Simulation summary

Calculations on an ultrathin sheet of InAlS3 (space group Cmc2_1, #36) (thickness 1 layer) with r2SCAN+rVV10 yield a VBM depth below vacuum of 7.24 eV.
With N12-SX, we obtain for the (100) surface plane of CaAlSiN3 (space group P2_1, #4) (t_film = 4.9 Å) a VBM depth below vacuum of 3.74 eV.
With HSE, we obtain for the (100) surface plane of Rb2CdSnTe4 (space group I-42m, #121) (t_film = 4.4 Å) a VBM depth below vacuum of 5.73 eV.
Calculations on the (100) surface plane of GaB2As2Sb (space group Imm2, #44) (t_film = 3.5 Å) with r²SCAN yield a VBM depth below vacuum of 5.13 eV.
With HLE17, we obtain for the (11-20) surface plane of KScSeTe (space group R3m, #160) (t_film = 4.1 Å) a VBM depth below vacuum of 6.03 eV.
Calculations on the (110) surface plane of InAlAsSb (space group Pmn2_1, #31) (t_film = 15.0 Å) with N12-SX yield a VBM depth below vacuum of 5.11 eV.
Calculations on the (10-10) surface plane of MgCN2 (space group R-3m, #166) (t_film = 4.7 Å) with r2SCAN+rVV10 yield a VBM depth below vacuum of 3.82 eV.
With GGA-PBEsol, we obtain for the (100) surface plane of ordered Mg0.25Zn0.75O (space group I4/mmm, #139) (t_film = 6.4 Å) a VBM depth below vacuum of 4.85 eV.
With DFT-LDA, we obtain for the neutral Se vacancy (V_Se) (3-fold site) in a sheet of YHSe2 (32-atom simulation cell) (remark: doubtful) a VBM depth below vacuum of 6.12 eV.
With GGA-PBEsol, we obtain for the (001) surface plane of Bi3GaO6 (space group P2_1/c, #14) (t_film = 4.1 Å) (remark: doubtful: the cell's symmetry or starting geometry may have kept it from a lower structure) a VBM depth below vacuum of 4.75 eV.
With HSE, we obtain for a sheet of TiMnS4 (space group P2/m) (1 layer) a VBM depth below vacuum of 6.01 eV.
Calculations on the (100) surface plane of SrAu2SnS4 (space group I222, #23) (t_film = 6.5 Å) with GGA-PBEsol yield a VBM depth below vacuum of 5.84 eV.
Calculations on an ultrathin sheet of Ge6SnSe8 with BEEF-vdW yield a VBM depth below vacuum of 5.63 eV.
With GGA-PBEsol, we obtain for the (110) surface plane of Pb4SSe2Te (space group P4/mmm, #123) (t_film = 6.2 Å) a VBM depth below vacuum of 4.27 eV.
With GGA-PBEsol, we obtain for the (010) surface of Rb2CuVS4 (space group Fddd) (9.9 Å film) a VBM depth below vacuum of 4.37 eV.
Calculations on the (010) surface of FeTa2O6 (space group C2/m) (3.8 Å film) with GGA-PBEsol yield a VBM depth below vacuum of 4.23 eV.
Calculations on the (11-20) surface plane of Ge3SeTe2 (space group P3m1, #156) (t_film = 4.1 Å) with BEEF-vdW yield a VBM depth below vacuum of 5.09 eV.
Calculations on a (001) slab of CsAgCl2 (roughly 11 angstroms thick) with r²SCAN yield a VBM depth below vacuum of 5.60 eV.
With vdW-DF3-opt1, we obtain for the (010) surface of CdSbO2Cl (space group P21/m) (8.0 Å film) a VBM depth below vacuum of 6.27 eV.
Calculations on the (100) surface of InMnF3 (space group Ama2) (6.1 Å film) with BEEF-vdW (remark: not the ground state) yield a VBM depth below vacuum of 5.38 eV.
With HSE, we obtain for the (11-20) surface plane of CoRhF6 (space group R-3, #148) (t_film = 7.4 Å) a VBM depth below vacuum of 8.96 eV.
Calculations on the (100) surface plane of AgGaTe2 (space group P2_1/c, #14) (t_film = 7.6 Å) with r2SCAN+rVV10 yield a VBM depth below vacuum of 5.23 eV.
Calculations on the (11-20) surface plane of NaIBr2 (space group P6_3/mmc, #194) (t_film = 11.5 Å) with r2SCAN+D3(BJ) yield a VBM depth below vacuum of 6.00 eV.
With GGA-PBEsol, we obtain for the (010) surface plane of MgGeN2 (space group P2_1/c, #14) (t_film = 9.8 Å) a VBM depth below vacuum of 5.46 eV.